Calculated properties

With GGA-PBE, we obtain for Cu6AsPS8 in Pm an enthalpy of mixing ΔH_mix from the Pmn21 end members Cu3PS4 and Cu3AsS4 of 2.101 meV/atom.

Calculations on a (100)-oriented surface of BiVO4 in P4/nbm (8.4 Å film) with r²SCAN+rVV10 yield a surface energy γ of 0.5 J/m2.